1. Sr$_2$Rh$_5$As$_4$ (Fmmm, orthorhombic): r2SCAN imaginary dielectric function ε$_2$ (interband only) at 0.5 eV 78, imaginary dielectric function ε$_2$ (interband only) at 0.75 eV 43, imaginary dielectric function ε$_2$ (interband only) at 1 eV 30, imaginary dielectric function ε$_2$ (interband only) at 1.25 eV 19, imaginary dielectric function ε$_2$ (interband only) at 1.5 eV 13, imaginary dielectric function ε$_2$ (interband only) at 2 eV 14
2. PaPd6Tl (P4/mmm, #123): r2SCAN imaginary dielectric function ε$_2$ (interband only) at 3 eV 17, imaginary dielectric function ε$_2$ (interband only) at 5 eV 11
3. BaIrO3 (C2/c): r2SCAN imaginary dielectric function ε$_2$ (interband only) at 3 eV 3.6, imaginary dielectric function ε$_2$ (interband only) at 5 eV 3.6
4. Ni5AgGa4 (P4/mmm): r2SCAN imaginary dielectric function ε$_2$ (interband only) at 0.5 eV 42, imaginary dielectric function ε$_2$ (interband only) at 0.75 eV 14, imaginary dielectric function ε$_2$ (interband only) at 1 eV 12, imaginary dielectric function ε$_2$ (interband only) at 1.25 eV 18, imaginary dielectric function ε$_2$ (interband only) at 1.5 eV 19, imaginary dielectric function ε$_2$ (interband only) at 2 eV 10
5. Y$_3$CoGa$_5$ (P$\bar{6}$2m, hexagonal): r2SCAN imaginary dielectric function ε$_2$ (interband only) at 0.5 eV 40, imaginary dielectric function ε$_2$ (interband only) at 0.75 eV 29, imaginary dielectric function ε$_2$ (interband only) at 1 eV 29, imaginary dielectric function ε$_2$ (interband only) at 1.25 eV 20, imaginary dielectric function ε$_2$ (interband only) at 1.5 eV 22, imaginary dielectric function ε$_2$ (interband only) at 2 eV 25
6. BaTl$_3$ (Cmcm, orthorhombic): r2SCAN imaginary dielectric function ε$_2$ (interband only) at 3 eV 11, imaginary dielectric function ε$_2$ (interband only) at 5 eV 4.3
7. Cu$_5$Ag (Pmmm, orthorhombic): r2SCAN imaginary dielectric function ε$_2$ (interband only) at 3 eV 6.2, imaginary dielectric function ε$_2$ (interband only) at 5 eV 5.9
8. TiRuIrIn (F$\bar{4}$3m, cubic): r2SCAN imaginary dielectric function ε$_2$ (interband only) at 0.5 eV 15, imaginary dielectric function ε$_2$ (interband only) at 0.75 eV 13, imaginary dielectric function ε$_2$ (interband only) at 1 eV 13, imaginary dielectric function ε$_2$ (interband only) at 1.25 eV 24, imaginary dielectric function ε$_2$ (interband only) at 1.5 eV 30, imaginary dielectric function ε$_2$ (interband only) at 2 eV 30
9. Sr$_2$Pd$_3$Zn$_4$Al (P$\bar{4}$m2, tetragonal): r2SCAN imaginary dielectric function ε$_2$ (interband only) at 3 eV 6.5, imaginary dielectric function ε$_2$ (interband only) at 5 eV 3.7
10. PdAg$_2$Au$_8$ (C2/m, monoclinic): r2SCAN imaginary dielectric function ε$_2$ (interband only) at 3 eV 7.8, imaginary dielectric function ε$_2$ (interband only) at 5 eV 4.9
11. Sc$_3$NiRh (P2$_1$/m, monoclinic): r2SCAN imaginary dielectric function ε$_2$ (interband only) at 0.5 eV 79, imaginary dielectric function ε$_2$ (interband only) at 0.75 eV 48, imaginary dielectric function ε$_2$ (interband only) at 1 eV 33, imaginary dielectric function ε$_2$ (interband only) at 1.25 eV 28, imaginary dielectric function ε$_2$ (interband only) at 1.5 eV 23, imaginary dielectric function ε$_2$ (interband only) at 2 eV 18
12. Y$_3$RhGa$_5$ (P$\bar{6}$2m, hexagonal): r2SCAN imaginary dielectric function ε$_2$ (interband only) at 0.5 eV 45, imaginary dielectric function ε$_2$ (interband only) at 0.75 eV 27, imaginary dielectric function ε$_2$ (interband only) at 1 eV 30, imaginary dielectric function ε$_2$ (interband only) at 1.25 eV 20, imaginary dielectric function ε$_2$ (interband only) at 1.5 eV 17, imaginary dielectric function ε$_2$ (interband only) at 2 eV 23
13. TaNiRuPd (Pmmm, orthorhombic): r2SCAN imaginary dielectric function ε$_2$ (interband only) at 0.5 eV 30, imaginary dielectric function ε$_2$ (interband only) at 0.75 eV 30, imaginary dielectric function ε$_2$ (interband only) at 1 eV 31, imaginary dielectric function ε$_2$ (interband only) at 1.25 eV 34, imaginary dielectric function ε$_2$ (interband only) at 1.5 eV 40, imaginary dielectric function ε$_2$ (interband only) at 2 eV 44
14. Nb$_5$MoMn$_4$ (P4/mmm, tetragonal): r2SCAN imaginary dielectric function ε$_2$ (interband only) at 0.5 eV 30, imaginary dielectric function ε$_2$ (interband only) at 0.75 eV 22, imaginary dielectric function ε$_2$ (interband only) at 1 eV 27, imaginary dielectric function ε$_2$ (interband only) at 1.25 eV 36, imaginary dielectric function ε$_2$ (interband only) at 1.5 eV 45, imaginary dielectric function ε$_2$ (interband only) at 2 eV 42
15. DyCdGa (P$\bar{6}$2m, hexagonal): r2SCAN imaginary dielectric function ε$_2$ (interband only) at 0.5 eV 23, imaginary dielectric function ε$_2$ (interband only) at 0.75 eV 33, imaginary dielectric function ε$_2$ (interband only) at 1 eV 40, imaginary dielectric function ε$_2$ (interband only) at 1.25 eV 33, imaginary dielectric function ε$_2$ (interband only) at 1.5 eV 30, imaginary dielectric function ε$_2$ (interband only) at 2 eV 24
16. Ba$_2$PtAg (P2$_1$/m, monoclinic): r2SCAN imaginary dielectric function ε$_2$ (interband only) at 3 eV 9.3, imaginary dielectric function ε$_2$ (interband only) at 5 eV 3.8